Calculated properties

compound & space group & method & remark & effective mass of electrons [mₑ] \\
\hline
orthorhombic Pb2SeSnTe2 & Imm2 & DFT-r2SCAN & - & 0.15 \\
tetragonal Cd2GeTe4 & I-4 & optB88-vdW & doubtful: the gap is so narrow that the bands may be inverted & 0.05 \\